The (100) surface of FeB-type HfSi (space group Pnma) (10.4 Å film) was studied in rVV10 (remark: doubtful: it includes the strain energy of another functional's geometry), where its surface energy equals 2.57 J m⁻². The (110) surface of rock-salt PbSe (space group Fm-3m) (13.2 Å film) was studied in WC (remark: doubtful: it includes the strain energy of another functional's geometry), where its surface energy equals 0.40 J m⁻². Within MACE-MPA-0 (machine-learned potential), the (11-20) surface plane of rhombohedral IrCoSi$_{4}$ (space group R-3m) (t$_{film}$ = 5.8 Å) is found to have a surface energy of 1.50 J m⁻². Within DFT-PBE, the (11-20) surface plane of hexagonal TaWN$_{2}$ (space group P-6m2) (t$_{film}$ = 4.4 Å) is found to have a surface energy of 2.43 J m⁻². Within DFT-r2SCAN, the (001) surface of Ta4N5 (space group I4/m) (4.3 Å film) is found to have a surface energy of 1.50 J m⁻². The (1 1 0) surface plane of L21 Co$_{2}$MnSi (t$_{film}$ = 7.9 Å) was studied in DFT-PBEsol, where its surface energy equals 2.49 J m⁻². Within DFT-PBE, the (11-20) surface plane of rhombohedral ordered Cd$_{0.2}$Zn$_{0.8}$S (space group R3m) (t$_{film}$ = 3.8 Å) (remark: doubtful: it includes the strain energy of another functional's geometry) is found to have a surface energy of 0.36 J m⁻². Within vdW-DF-cx, the (0 0 1) surface plane of tetragonal Cs$_{2}$CdF$_{4}$ (space group I4/mmm) (t$_{film}$ = 22.3 Å) (remark: doubtful: it includes the strain energy of another functional's geometry) is found to have a surface energy of 0.22 J m⁻². The (110) surface of Fe3Ni2 (space group I4/mmm) (5.3 Å film) was studied in DFT-r2SCAN (remark: doubtful: it includes the strain energy of another functional's geometry), where its surface energy equals 2.54 J m⁻². Within PET-OMat-S (machine-learned potential), the (111) surface of L12 Ni3Fe (space group Pm-3m) (8.2 Å film) is found to have a surface energy of 2.09 J m⁻². Within MACE-MPA-0 (machine-learned potential), the (1 1 0) surface plane of cubic elemental potassium (K) (space group Im-3m) (t$_{film}$ = 7.4 Å) is found to have a surface energy of 0.06 J m⁻². Experimentally, K (bcc, Im-3m) has a mean surface energy of 0.149 J/m². The (1 1 1) surface plane of vacancy-ordered double perovskite rubidium hexabromostannate(IV) (space group Fm-3m) (t$_{film}$ = 19.1 Å) was studied in PET-OMAD-S (machine-learned potential), where its surface energy equals 0.04 J m⁻². The (11-20) surface of Cs2O (space group R-3m) (6.4 Å film) was studied in MACE-MPA-0 (machine-learned potential), where its surface energy equals 0.18 J m⁻². The (1 0 0) surface plane of perovskite calcium titanium trioxide (space group Pnma) (t$_{film}$ = 8.2 Å) was studied in DFT-PBEsol, where its surface energy equals 1.13 J m⁻². The (0 1 0) surface plane of orthorhombic CdHgZnTe$_{3}$ (space group Imm2) (t$_{film}$ = 6.9 Å) was studied in DFT-PBE, where its surface energy equals 0.19 J m⁻². The (001) surface of rock-salt KCl (space group Fm-3m) (12.5 Å film) was studied in PET-OMat-S (machine-learned potential), where its surface energy equals 0.12 J m⁻². Experimentally, it has a surface energy of 0.11 J/m² (single crystal, (001) face, 298 K, in air, cleavage). The (0 0 1) surface plane of rutile titanium(IV) oxide (space group P4$_{2}$/mnm) (t$_{film}$ = 7.4 Å) was studied in DFT (LDA) (remark: doubtful: it includes the strain energy of another functional's geometry), where its surface energy equals 2.10 J m⁻². When TiO2 (rutile, P42/mnm) is measured, the mean surface energy is 2.2 J/m² (surface enthalpy). The (11-20) surface of K2ClBr (space group R-3m) (6.6 Å film) was studied in PET-MAD-S 1.6 (machine-learned potential), where its surface energy equals 0.30 J m⁻². Within revPBE+D3(BJ), the (0 0 1) surface plane of orthorhombic CaBi$_{2}$ (space group Cmcm) (t$_{film}$ = 11.3 Å) (remark: doubtful: it includes the strain energy of another functional's geometry) is found to have a surface energy of 0.97 J m⁻². Within DFT-r2SCAN, the (1 1 0) surface plane of tetragonal RuFe$_{2}$Ni (space group P4/mmm) (t$_{film}$ = 4.2 Å) (remark: doubtful: it includes the strain energy of another functional's geometry) is found to have a surface energy of 2.19 J m⁻². Within DFT-r2SCAN, the (1 0 0) surface plane of orthorhombic ordered Zr$_{0.5}$Ti$_{0.5}$Si (space group Pmn2$_{1}$) (t$_{film}$ = 3.7 Å) (remark: doubtful: it includes the strain energy of another functional's geometry) is found to have a surface energy of 1.96 J m⁻². Within DFT-PBEsol, the (1 0 0) surface plane of orthorhombic ordered Ni$_{2}$Ge$_{0.5}$Si$_{0.5}$ (space group Pmn2$_{1}$) (t$_{film}$ = 3.7 Å) is found to have a surface energy of 2.04 J m⁻². Within PET-OMAD-S (machine-learned potential), the (1 1 0) surface plane of cubic MgZrRuGa (space group F-43m) (t$_{film}$ = 9.1 Å) is found to have a surface energy of 1.34 J m⁻². Within DFT-PBEsol, the (11-20) surface of InGaMgO4 (space group R3m) (5.0 Å film) is found to have a surface energy of 1.26 J m⁻².